{"compound": "BaSr3Li4Sb4", "space_group": "No. 12", "method": "PET-OMat-S (machine-learned potential)", "Voigt–Reuss–Hill shear modulus [GPa]": 24.17, "Young's modulus (Voigt–Reuss–Hill average) [GPa]": 57.70, "Poisson's ratio (Hill)": 0.194, "longitudinal sound speed in the polycrystalline material [km/s]": 3.840, "aggregate shear-wave velocity VS [km/s]": 2.367, "θD^el [K]": 252.1}
{"compound": "W2CuPd3", "space_group": "Pmm2", "method": "DFT (PBEsol)", "average DOS within approximately ±0.2 eV of the Fermi level [states/eV per atom]": 0.553, "Voigt–Reuss–Hill shear modulus [GPa]": 106.6, "Young's modulus (Voigt–Reuss–Hill average) [GPa]": 281.1, "Poisson's ratio (Hill)": 0.319, "longitudinal sound speed in the polycrystalline material [km/s]": 5.239, "aggregate shear-wave velocity VS [km/s]": 2.700}
{"compound": "Ti4GeC2S", "space_group": "No. 187", "method": "DFT-LDA", "formation energy per atom [eV atom⁻¹]": -1.2}
{"compound": "Pb3Sn3S2Se4", "space_group": "No. 164", "method": "r2SCAN meta-GGA", "volume [Å3/atom]": 27}